Relaxed structures from a DFT study of these cases:
- an O vacancy with added N near the interface of SiO2 on GaN(1-100)
- an O vacancy near the interface of SiO2 on GaN(1-100)

They can include metastable forms and reference structures, such as a clean host or a free molecule. Learned potentials proposed many of the starting structures, and made any amorphous part.

A periodic cell (Ga80H4N81O69Si35, charge +3), relaxed in r2SCAN:
269
Lattice="12.7344 0 0 0 10.3688 0 -0.7418 0.9081 25.2844" pbc="T T T"
N 10.909 4.7 0.417
Ga 10.92 2.728 0.587
N 4.596 4.841 0.639
Ga 10.96 7.939 0.636
Ga 1.407 8.052 0.586
N 1.474 10.042 0.601
Ga 1.417 2.803 0.689
N 7.729 4.617 0.711
N 1.413 4.754 0.671
N 10.866 9.889 0.653
Ga 4.602 2.886 0.801
Ga 7.745 8.023 0.755
Ga 4.547 8.061 0.793
N 4.633 10.011 0.833
Ga 7.742 2.704 0.94
N 7.708 9.973 0.916
Ga 12.536 0.242 1.492
Ga 9.36 5.352 1.54
Ga 12.497 5.426 1.462
N 12.522 2.191 1.579
Ga 2.983 5.484 1.592
N 9.367 7.306 1.626
N 12.568 7.379 1.586
Ga 9.368 0.215 1.72
Ga 2.994 0.286 1.69
N 2.997 2.236 1.69
N 9.416 2.155 1.73
Ga 6.184 5.42 1.661
N 2.929 7.427 1.675
N 6.169 7.37 1.692
Ga 6.153 0.271 1.839
N 6.129 2.206 1.839
Ga 12.517 2.832 3.412
N 2.982 4.819 3.441
N 9.354 4.782 3.427
N 12.514 4.795 3.352
Ga 12.542 8.016 3.416
N 12.535 9.98 3.38
Ga 9.373 2.83 3.522
Ga 2.973 2.864 3.503
N 6.163 4.807 3.508
Ga 2.943 8.035 3.499
Ga 6.156 8.011 3.535
Ga 9.356 7.982 3.472
N 9.355 9.934 3.531
N 2.973 9.99 3.506
Ga 6.154 2.861 3.613
N 6.156 9.955 3.62
Ga 1.36 5.438 4.338
Ga 10.954 5.426 4.342
Ga 10.973 0.234 4.378
Ga 1.359 0.261 4.37
N 1.363 2.216 4.385
N 10.966 2.189 4.414
Ga 7.777 5.428 4.402
Ga 4.555 5.451 4.405
N 1.361 7.389 4.417
N 4.544 7.396 4.431
N 7.769 7.373 4.424
N 10.965 7.377 4.386
Ga 7.777 0.24 4.456
Ga 4.544 0.26 4.458
N 4.546 2.211 4.466
N 7.782 2.197 4.461
Ga 10.933 2.845 6.236
Ga 1.363 2.852 6.217
N 1.368 4.807 6.2
N 4.567 4.809 6.249
N 10.931 4.799 6.201
Ga 1.37 8.033 6.247
Ga 10.95 8.024 6.23
N 1.369 9.988 6.22
N 10.946 9.977 6.228
Ga 7.763 2.848 6.284
Ga 4.555 2.858 6.279
N 7.76 4.8 6.257
Ga 4.547 8.033 6.27
Ga 7.754 8.023 6.265
N 4.549 9.981 6.282
N 7.757 9.973 6.284
Ga 2.961 5.449 7.134
Ga 12.513 5.443 7.133
Ga 2.949 0.258 7.158
N 2.952 2.211 7.152
N 6.16 2.213 7.187
N 9.355 2.209 7.199
N 12.515 2.205 7.154
Ga 6.161 5.442 7.176
Ga 9.361 5.436 7.167
N -0.204 7.395 7.2
N 2.953 7.4 7.204
N 6.147 7.392 7.18
N 9.364 7.388 7.162
Ga -0.207 10.621 7.152
Ga 6.151 10.625 7.168
Ga 9.361 10.623 7.162
Ga -0.24 2.855 8.969
Ga 2.964 2.856 8.967
Ga 6.162 2.861 9.015
Ga 9.329 2.855 9.039
N -0.232 4.809 8.981
N 2.97 4.811 8.977
N 6.161 4.814 9.038
N 9.358 4.804 9.023
Ga -0.198 8.038 9.046
Ga 6.141 8.032 9.017
Ga 9.361 8.035 8.992
N -0.214 9.986 8.995
N 2.961 9.989 8.996
N 6.142 9.983 8.995
N 9.341 9.992 8.998
Ga 2.96 8.044 9.052
N 1.361 2.188 9.842
Ga 1.366 5.49 9.84
N 4.557 2.212 9.902
Ga 4.55 5.452 9.92
N 7.761 7.385 9.878
Ga 1.379 10.596 9.919
Ga 4.554 10.616 9.909
Ga 7.73 10.648 9.892
Ga 10.933 10.634 9.905
N 7.73 2.235 9.987
N 10.929 2.225 9.957
Ga 7.775 5.434 9.959
Ga 10.938 5.43 9.97
N 4.543 7.399 9.998
N 10.946 7.381 9.956
N 1.393 7.427 10.062
Ga 1.342 2.89 11.589
N 1.358 4.857 11.633
Ga 4.55 2.855 11.704
Ga 7.77 8.068 11.664
N 4.54 9.982 11.733
N 7.704 10.016 11.697
N 10.925 9.975 11.718
Ga 10.915 2.864 11.793
N 4.534 4.814 11.796
N 7.802 4.808 11.819
Ga 4.583 8.045 11.848
Ga 10.93 8.026 11.772
N 1.398 9.956 11.765
Ga 7.699 2.867 11.851
N 10.945 4.811 11.867
Ga 1.393 8.035 11.983
N 2.909 2.258 12.527
N -0.173 2.15 12.612
Ga 2.907 5.46 12.596
N 6.245 7.375 12.627
Ga 9.312 10.612 12.61
N 9.324 2.176 12.672
Ga -0.167 5.431 12.728
Ga 6.182 5.433 12.693
N 9.314 7.447 12.673
Ga -0.221 10.535 12.658
Ga 2.974 10.606 12.703
Ga 6.13 10.582 12.714
N 6.053 2.19 12.809
Ga 9.354 5.47 12.863
N -0.249 7.373 12.894
N 3.071 7.353 13.098
H 9.364 2.446 13.659
O 2.038 4.349 14.145
Si 2.741 2.759 14.16
N 0.572 4.343 14.201
O 6.237 4.491 14.249
O 6.058 9.566 14.225
O 9.14 9.811 14.206
H 3.063 10.379 14.209
Si 0.103 2.632 14.253
Si 6.358 7.997 14.287
Si 9.209 8.216 14.284
O -0.244 9.678 14.267
Si 5.762 2.978 14.393
Si 12.147 8.129 14.514
O 9.666 5.081 14.623
O 1.493 1.977 14.811
O 4.159 2.96 14.797
O 5.189 7.09 14.944
Si 3.601 7.449 14.884
O 7.819 7.622 14.903
O 11.53 2.218 15.04
O 10.61 7.808 14.957
O 6.351 2.114 15.59
O 0.204 7.412 15.707
O 3.566 8.877 15.661
O 2.856 6.315 15.762
O 8.278 3.602 16.232
Si 9.468 4.68 16.183
Si 11.404 2.452 16.662
O 10.787 3.923 16.772
Si 7.255 2.548 16.86
O 10.577 1.21 17.235
O 7.961 1.175 17.285
O 0.156 2.47 17.268
O 9.207 5.8 17.315
Si 0.012 7.478 17.342
Si 3.794 9.101 17.285
Si 2.726 6.315 17.414
O 2.647 10.186 17.646
O 0.238 9.037 17.705
O 1.179 6.477 17.85
O 3.575 7.607 17.896
O 5.194 9.594 17.946
O 11.341 7.051 17.966
O 6.489 3.174 18.129
O 3.322 4.979 18.07
Si 9.276 1.018 18.181
Si 9.978 6.446 18.597
Si 1.344 9.84 18.557
O 9.255 9.939 18.821
Si 0.455 2.345 18.864
O 0.739 0.8 19.212
O 1.695 3.257 19.21
O 8.905 7.476 19.198
O 9.337 2.197 19.298
Si 3.094 3.991 19.345
O 4.262 2.898 19.399
Si 5.841 2.629 19.517
Si 5.622 9.889 19.516
O 6.083 1.054 19.667
O 11.891 2.868 19.651
O 1.862 8.827 19.68
Si 8.575 8.898 19.848
O 10.401 5.542 19.897
O 6.955 9.052 19.957
Si 10.546 2.361 20.382
O 4.305 9.655 20.461
O 3.058 4.774 20.748
O 6.481 3.338 20.831
Si 2.963 8.803 20.849
O 10.85 0.9 20.96
O 3.474 7.314 21.05
O 8.174 5.33 21.202
O 5.492 5.727 21.212
Si 9.77 5.052 21.316
O 9.391 9.08 21.259
O 10.087 3.467 21.459
Si 3.908 5.874 21.535
Si 6.722 4.744 21.582
O 12.065 8.998 21.765
Si 10.698 9.896 21.791
O 2.077 9.241 22.12
O 10.363 5.739 22.704
Si 0.593 9.326 22.763
O 3.537 5.735 23.126
O 0.309 10.905 23.115
O 6.71 4.682 23.215
O 10.546 10.398 23.323
O 8.224 11.011 23.837
O 2.639 0.906 23.855
O 5.443 11.054 23.898
O 8.292 6.64 23.966
Si 9.902 6.458 24.085
O 0.583 8.452 24.131
O 5.659 6.863 24.151
Si 9.763 1.024 24.28
Si 1.104 1.309 24.255
Si 6.922 5.878 24.263
O 10.096 2.591 24.367
O 0.804 2.872 24.373
Si 4.062 6.615 24.361
O 10.488 7.91 24.372
Si 6.875 1.157 24.543
Si 4.047 1.3 24.5
O 3.477 8.091 24.517
H 7.122 8.704 24.51
O 4.123 2.895 24.556
O 6.989 2.728 24.672
H 0.706 5.989 24.985

A periodic cell (Ga80H4N81O69Si35, charge +1), relaxed in r2SCAN:
269
Lattice="12.7344 0 0 0 10.3688 0 -0.7418 0.9081 25.2844" pbc="T T T"
N 10.902 4.707 0.419
Ga 10.91 2.735 0.598
N 4.583 4.837 0.642
Ga 10.94 7.941 0.645
Ga 1.399 8.053 0.596
N 1.465 10.045 0.603
Ga 1.41 2.804 0.7
N 7.721 4.62 0.71
N 1.404 4.755 0.678
Ga 7.744 8.016 0.697
N 10.855 9.896 0.651
Ga 4.6 2.882 0.811
Ga 4.554 8.055 0.792
N 4.627 10.011 0.831
Ga 7.737 2.704 0.949
N 7.703 9.981 0.91
Ga 12.524 0.244 1.498
Ga 12.488 5.432 1.471
N 12.515 2.194 1.582
Ga 9.347 5.368 1.55
Ga 2.976 5.486 1.598
N 9.351 7.315 1.629
N 12.557 7.384 1.586
Ga 9.35 0.215 1.726
Ga 2.991 0.283 1.694
N 2.989 2.235 1.694
N 9.409 2.16 1.733
Ga 6.177 5.429 1.662
N 2.924 7.428 1.671
N 6.162 7.371 1.688
Ga 6.153 0.266 1.84
N 6.119 2.206 1.844
Ga 12.513 2.83 3.418
N 2.978 4.816 3.443
N 9.35 4.78 3.429
N 12.509 4.793 3.356
Ga 12.537 8.014 3.421
N 12.531 9.977 3.381
Ga 9.374 2.827 3.525
Ga 2.973 2.86 3.508
N 6.16 4.805 3.507
Ga 2.947 8.03 3.499
Ga 6.163 8.004 3.522
Ga 9.354 7.976 3.465
N 9.354 9.933 3.533
N 2.97 9.987 3.506
Ga 6.155 2.856 3.614
N 6.153 9.952 3.618
Ga 1.357 5.436 4.339
Ga 10.947 5.427 4.345
Ga 10.965 0.229 4.381
Ga 1.356 0.256 4.37
N 1.361 2.212 4.387
N 10.963 2.186 4.419
Ga 4.555 5.449 4.404
Ga 7.773 5.427 4.403
N 1.36 7.386 4.417
N 4.544 7.393 4.431
N 7.767 7.371 4.429
N 10.961 7.376 4.392
Ga 7.773 0.233 4.457
Ga 4.545 0.253 4.458
N 4.543 2.207 4.469
N 7.779 2.193 4.464
Ga 1.365 2.845 6.218
Ga 10.937 2.837 6.237
N 1.37 4.801 6.202
N 4.57 4.802 6.25
N 10.933 4.793 6.205
Ga 1.374 8.026 6.246
Ga 10.954 8.018 6.229
N 1.371 9.982 6.22
N 10.949 9.971 6.232
Ga 4.559 2.85 6.278
Ga 7.768 2.84 6.282
N 7.762 4.794 6.26
Ga 4.553 8.026 6.266
Ga 7.76 8.016 6.261
N 4.551 9.976 6.282
N 7.76 9.968 6.286
Ga 2.965 5.443 7.132
Ga 12.513 5.438 7.133
N 2.955 2.204 7.154
N 6.164 2.207 7.189
N 9.357 2.203 7.203
N 12.518 2.199 7.156
Ga 6.164 5.436 7.174
Ga 9.362 5.43 7.166
N -0.199 7.388 7.204
N 2.957 7.394 7.206
N 6.15 7.385 7.184
N 9.368 7.381 7.168
Ga -0.206 10.614 7.153
Ga 2.952 10.619 7.157
Ga 6.154 10.616 7.167
Ga 9.362 10.614 7.161
Ga -0.233 2.846 8.967
Ga 2.966 2.847 8.964
Ga 9.337 2.847 9.035
Ga 6.167 2.853 9.012
N -0.228 4.802 8.982
N 2.975 4.804 8.976
N 6.165 4.807 9.042
N 9.363 4.797 9.027
Ga -0.191 8.032 9.044
Ga 2.965 8.038 9.049
Ga 6.146 8.025 9.014
Ga 9.369 8.028 8.99
N -0.208 9.978 8.998
N 2.965 9.982 8.996
N 6.147 9.976 8.997
N 9.347 9.984 9.002
N 1.366 2.18 9.842
Ga 1.372 5.484 9.84
N 4.563 2.204 9.899
Ga 4.551 5.445 9.92
N 7.767 7.377 9.881
Ga 1.383 10.588 9.922
Ga 4.557 10.607 9.908
Ga 7.735 10.639 9.889
Ga 10.939 10.625 9.905
N 7.735 2.227 9.988
N 10.933 2.218 9.957
Ga 7.78 5.426 9.955
Ga 10.945 5.422 9.971
N 4.548 7.392 10.001
N 10.953 7.373 9.96
N 1.399 7.422 10.064
Ga 1.346 2.889 11.587
N 1.362 4.853 11.626
Ga 4.55 2.848 11.695
Ga 7.776 8.061 11.661
N 4.544 9.975 11.733
N 7.711 10.008 11.699
N 10.934 9.966 11.722
Ga 7.707 2.859 11.845
Ga 10.927 2.858 11.787
N 4.534 4.808 11.797
N 7.807 4.801 11.823
Ga 4.583 8.038 11.846
Ga 10.944 8.019 11.77
N 1.401 9.949 11.768
N 10.95 4.807 11.869
Ga 1.394 8.029 11.978
N 2.914 2.25 12.517
N -0.169 2.146 12.608
Ga 2.898 5.438 12.614
N 6.25 7.367 12.629
Ga 9.321 10.604 12.605
N 9.331 2.169 12.67
Ga 6.181 5.422 12.687
N 9.321 7.441 12.673
Ga -0.213 10.544 12.661
Ga 2.975 10.606 12.708
Ga 6.131 10.572 12.705
N 6.06 2.182 12.802
Ga -0.151 5.404 12.751
Ga 9.366 5.462 12.855
N -0.243 7.364 12.898
N 3.081 7.346 13.104
H 9.375 2.44 13.655
Si 2.739 2.78 14.144
O 2.087 4.362 14.134
Si 0.112 2.688 14.234
O 6.22 4.482 14.25
O 6.07 9.562 14.226
O 9.149 9.804 14.207
H 3.059 10.374 14.207
N 0.542 4.386 14.263
Si 6.366 7.993 14.282
Si 9.218 8.209 14.279
O -0.252 9.679 14.271
Si 5.758 2.963 14.38
Si 12.153 8.128 14.504
O 9.662 5.08 14.627
O 1.49 1.997 14.793
O 4.164 2.912 14.795
Si 3.608 7.45 14.877
O 7.827 7.619 14.905
O 11.541 2.242 15.027
O 5.197 7.093 14.953
O 10.616 7.799 14.959
O 6.37 2.11 15.577
O 0.212 7.433 15.713
O 3.575 8.874 15.669
O 2.861 6.328 15.769
O 8.275 3.62 16.249
Si 9.474 4.685 16.186
Si 11.412 2.457 16.643
O 10.784 3.921 16.785
Si 7.252 2.556 16.853
O 10.576 1.215 17.214
O 7.96 1.188 17.291
O 0.154 2.46 17.274
O 9.217 5.81 17.317
Si 0.018 7.49 17.34
Si 3.799 9.097 17.287
Si 2.729 6.322 17.411
O 0.24 9.047 17.72
O 2.654 10.185 17.654
O 1.183 6.49 17.856
O 3.58 7.608 17.909
O 11.348 7.063 17.97
O 5.197 9.594 17.95
O 6.466 3.178 18.114
O 3.324 4.983 18.065
Si 9.285 1.034 18.172
Si 9.984 6.46 18.598
Si 1.353 9.841 18.568
O 9.257 9.958 18.82
Si 0.456 2.344 18.867
O 0.751 0.803 19.224
O 1.702 3.256 19.198
O 8.908 7.496 19.188
O 9.352 2.218 19.282
Si 3.088 4.01 19.348
O 4.266 2.928 19.433
Si 5.843 2.641 19.517
Si 5.62 9.898 19.519
O 6.076 1.065 19.658
O 11.904 2.876 19.665
O 1.873 8.825 19.684
Si 8.58 8.915 19.848
O 10.405 5.565 19.903
O 6.958 9.067 19.956
Si 10.548 2.376 20.382
O 4.304 9.673 20.464
O 3.018 4.812 20.737
O 6.515 3.338 20.815
Si 2.967 8.812 20.864
O 10.84 0.91 20.951
O 3.507 7.333 21.061
O 8.17 5.349 21.183
O 5.47 5.692 21.208
Si 9.766 5.073 21.322
O 9.393 9.094 21.256
O 10.081 3.485 21.45
Si 3.894 5.878 21.549
Si 6.728 4.743 21.583
O 12.063 9.017 21.762
Si 10.697 9.914 21.803
O 2.069 9.246 22.122
O 10.361 5.752 22.704
Si 0.586 9.338 22.776
O 3.495 5.733 23.125
O 0.308 10.921 23.11
O 6.73 4.669 23.203
O 10.539 10.426 23.321
O 8.218 11.044 23.828
O 2.631 0.907 23.855
O 5.432 11.073 23.892
O 8.283 6.617 23.951
Si 9.89 6.466 24.098
O 5.633 6.813 24.121
O 0.568 8.466 24.134
Si 9.751 1.042 24.29
Si 1.097 1.313 24.265
Si 6.914 5.864 24.265
O 10.095 2.608 24.367
O 0.798 2.878 24.376
Si 4.043 6.604 24.367
O 10.463 7.923 24.366
Si 4.037 1.308 24.507
O 3.472 8.083 24.513
H 7.043 8.724 24.474
Si 6.867 1.168 24.55
O 4.092 2.904 24.553
O 6.961 2.739 24.677
H 0.695 5.993 24.993

A periodic cell (Ga80H4N81O69Si35, net moment 1 μB), relaxed in r2SCAN:
269
Lattice="12.7344 0 0 0 10.3688 0 -0.7418 0.9081 25.2844" pbc="T T T"
N 10.874 4.727 0.393
Ga 1.382 2.828 0.637
Ga 10.885 2.758 0.566
N 1.378 4.784 0.637
N 4.567 4.9 0.63
Ga 10.924 7.967 0.612
Ga 1.381 8.079 0.604
N 1.446 10.065 0.567
N 7.702 4.667 0.685
Ga 7.717 8.059 0.667
N 10.828 9.925 0.654
Ga 4.576 2.936 0.772
Ga 4.537 8.12 0.804
N 4.609 10.069 0.807
Ga 7.714 2.747 0.904
N 7.683 10.025 0.879
Ga 12.46 5.458 1.438
Ga 12.501 0.275 1.472
N 12.494 2.224 1.542
Ga 9.325 5.404 1.523
N 2.959 2.28 1.646
Ga 2.944 5.523 1.574
Ga 6.157 5.475 1.648
N 9.327 7.351 1.584
N 12.53 7.411 1.564
Ga 2.964 0.33 1.662
Ga 9.322 0.256 1.707
N 9.381 2.198 1.698
N 6.147 7.418 1.669
N 2.907 7.464 1.659
Ga 6.134 0.319 1.811
N 6.096 2.258 1.801
N 12.458 4.826 3.318
N 12.484 10.013 3.348
Ga 12.47 2.864 3.382
N 9.305 4.816 3.392
N 2.926 4.853 3.411
Ga 9.31 8.015 3.422
Ga 12.486 8.049 3.393
Ga 2.924 2.899 3.47
Ga 9.331 2.866 3.492
N 6.113 4.845 3.479
Ga 6.123 8.049 3.5
Ga 2.901 8.071 3.48
N 2.921 10.029 3.469
N 9.305 9.971 3.504
Ga 6.112 2.898 3.579
N 6.108 9.998 3.584
Ga 1.304 0.295 4.339
N 1.313 2.249 4.348
Ga 1.301 5.472 4.307
Ga 10.897 5.461 4.315
N 10.907 7.41 4.349
Ga 4.495 0.295 4.426
Ga 7.727 0.275 4.429
Ga 10.916 0.267 4.352
N 4.495 2.249 4.425
N 7.735 2.232 4.423
N 10.919 2.223 4.383
Ga 4.501 5.489 4.373
Ga 7.729 5.468 4.365
N 1.308 7.422 4.375
N 4.501 7.434 4.391
N 7.728 7.411 4.385
Ga 1.296 2.88 6.186
Ga 4.491 2.889 6.242
Ga 7.706 2.877 6.245
Ga 10.872 2.873 6.208
N 1.288 4.835 6.159
N 4.494 4.841 6.21
N 7.701 4.828 6.202
N 10.858 4.827 6.167
Ga 1.294 8.063 6.204
Ga 4.486 8.065 6.228
Ga 7.702 8.058 6.219
Ga 10.873 8.054 6.187
N 1.291 10.019 6.178
N 4.479 10.016 6.242
N 7.696 10.008 6.249
N 10.876 10.008 6.192
Ga 2.872 0.288 7.119
Ga 6.086 0.287 7.129
Ga 9.294 0.281 7.137
Ga 12.45 0.283 7.124
N 2.885 2.243 7.113
N 6.099 2.244 7.138
N 12.451 2.236 7.126
Ga 2.877 5.48 7.093
Ga 6.105 5.477 7.111
Ga 9.284 5.467 7.132
Ga 12.434 5.469 7.105
N 2.879 7.429 7.132
N 6.094 7.425 7.113
N 9.295 7.418 7.133
N 12.446 7.419 7.138
N 9.29 2.238 7.167
Ga 2.878 2.888 8.934
N 2.861 4.843 8.93
N 6.103 4.84 8.948
N 12.394 4.829 8.947
Ga 6.079 8.066 8.949
N 2.852 10.015 8.943
N 6.064 10.018 8.949
Ga 6.089 2.892 8.966
Ga 9.256 2.877 9.007
Ga 12.415 2.876 8.951
N 9.254 4.826 8.979
Ga 2.859 8.068 8.979
Ga 9.265 8.062 8.97
Ga 12.413 8.064 8.973
N 9.261 10.019 8.969
N 12.419 10.012 8.957
N 1.285 2.219 9.818
N 4.484 2.238 9.838
Ga 1.252 5.487 9.838
Ga 4.483 5.497 9.8
N 4.473 7.442 9.846
Ga 4.451 10.65 9.841
N 10.846 2.241 9.929
Ga 7.679 5.465 9.92
Ga 10.821 5.458 9.933
N 1.253 7.436 9.923
N 7.674 7.414 9.858
N 10.841 7.411 9.927
Ga 1.276 10.633 9.888
Ga 10.846 10.648 9.903
Ga 7.649 10.667 9.859
N 7.65 2.26 9.951
Ga 1.269 2.866 11.603
Ga 4.47 2.88 11.642
N 1.209 4.815 11.642
N 4.5 4.818 11.596
Ga 4.519 8.115 11.717
Ga 7.614 8.08 11.685
N 1.248 10.023 11.722
N 7.622 10.04 11.66
N 10.824 9.992 11.723
N 4.414 10.061 11.653
Ga 7.629 2.877 11.813
Ga 10.838 2.886 11.765
N 7.667 4.814 11.816
N 10.767 4.832 11.791
Ga 10.793 8.039 11.76
Ga 1.179 8.097 11.8
N 2.854 7.356 12.326
Ga 2.843 5.453 12.447
N 2.861 2.302 12.541
Ga 6.035 5.55 12.516
N -0.262 2.184 12.607
N 6.082 7.434 12.578
Ga 6.019 10.578 12.611
Ga 9.21 10.612 12.614
N 9.243 2.184 12.651
Ga -0.335 5.419 12.688
N 9.178 7.444 12.667
Ga -0.331 10.576 12.706
Ga 2.857 10.625 12.712
N 6.008 2.225 12.784
Ga 9.218 5.475 12.848
N 12.348 7.364 12.828
H 9.276 2.481 13.63
Si 2.828 3.029 14.145
N 3.017 4.729 14.148
O 5.798 9.629 14.106
Si -0.065 2.843 14.218
O -0.358 4.413 14.214
O 9.026 9.792 14.206
H 2.832 10.165 14.176
O 5.689 4.502 14.324
Si 9.037 8.189 14.287
O -0.339 9.609 14.269
Si 5.655 2.803 14.397
Si 12.046 8.057 14.48
O 9.172 4.976 14.63
O 4.787 6.9 14.606
Si 6 8.132 14.683
O 1.436 2.523 14.775
O 4.151 2.415 14.866
O 7.608 7.655 14.874
O 10.486 7.756 14.925
Si 4.35 5.4 14.954
O 11.652 1.919 15.056
O 6.588 2.265 15.553
O 0.194 7.279 15.594
Si 9.246 4.667 16.218
O 5.612 8.52 16.249
O 10.254 3.443 16.523
O 4.125 5.187 16.51
Si 11.324 2.266 16.596
O 7.81 4.137 16.79
Si 7.207 2.659 17.008
O 3.249 9.74 17.125
O 8.246 1.46 17.206
O 9.688 5.842 17.234
Si 0.483 7.214 17.202
O -0.064 2.793 17.309
O 10.772 0.943 17.353
O 1.736 6.183 17.436
Si 4.576 8.804 17.409
O 0.868 8.712 17.645
Si 3.332 5.964 17.703
O 4.01 7.385 17.964
O 11.913 6.811 18.079
Si 9.407 1.074 18.229
Si 1.98 9.751 18.16
O 6.236 2.662 18.291
O 1.249 0.803 18.377
Si 10.395 6.453 18.555
O 5.39 9.53 18.585
Si 0.634 2.264 18.669
O 3.695 4.973 18.905
O 9.411 7.648 19.023
O 9.01 10.13 19.016
O 1.818 3.244 19.089
O 9.652 2.305 19.259
O 2.538 9.264 19.581
Si 5.82 2.305 19.82
O -0.457 2.426 19.844
O 4.21 2.471 19.828
Si 3.179 3.71 19.755
O 10.531 5.543 19.91
Si 8.785 8.825 19.924
Si 5.871 9.633 20.106
O 6.244 0.831 20.319
O 7.206 8.718 20.292
Si 10.783 2.292 20.43
O 3.21 7.016 20.836
O 6.51 3.303 20.89
Si 3.139 8.633 20.92
O 10.779 0.821 21.049
O 8.226 5.236 21.117
O 4.667 9.184 21.111
O 3.045 4.348 21.23
Si 9.844 5.022 21.292
O 5.421 5.652 21.258
O 9.577 8.918 21.335
O 10.343 3.479 21.433
Si 6.739 4.739 21.577
Si 3.814 5.727 21.594
O -0.598 8.934 21.803
Si 10.784 9.832 21.902
O 2.096 9.022 22.076
O 10.341 5.738 22.698
Si 0.67 9.247 22.787
O 0.383 10.846 23.056
O 6.795 4.727 23.197
O 3.434 5.86 23.169
O 10.598 10.385 23.408
O 2.643 0.923 23.814
O 8.229 11.061 23.8
O 8.281 6.704 23.941
O 5.432 11.119 23.863
Si 9.883 6.484 24.075
O 5.63 6.86 24.092
Si 1.099 1.303 24.221
Si 6.919 5.932 24.248
O 0.626 8.422 24.167
Si 9.757 1.05 24.287
O 10.098 2.617 24.337
O 0.764 2.862 24.323
O 10.499 7.924 24.349
Si 4.043 6.7 24.379
H 6.998 8.785 24.442
Si 6.871 1.2 24.516
Si 4.036 1.35 24.477
O 4.076 2.947 24.517
O 3.505 8.189 24.509
O 6.97 2.771 24.635
H 0.67 6.048 24.961
